First-principles data

AlN (aluminum nitride), gold incorporated on the aluminum sublattice, charge +2, spin 1, about C3v symmetry, nucleus: N with 3 Al at 1.96 Å and 1 Au at 2.07 Å, 3.21 Å from the atom with the most spin; r2SCAN on HSE06 geometries (remark: in a test radical the isotropic part was over 25% off the all-electron value); isotropic ¹⁴N hyperfine coupling a 1.85 MHz; axial ¹⁴N hyperfine coupling b (A∥ = a + 2b) -1.20 MHz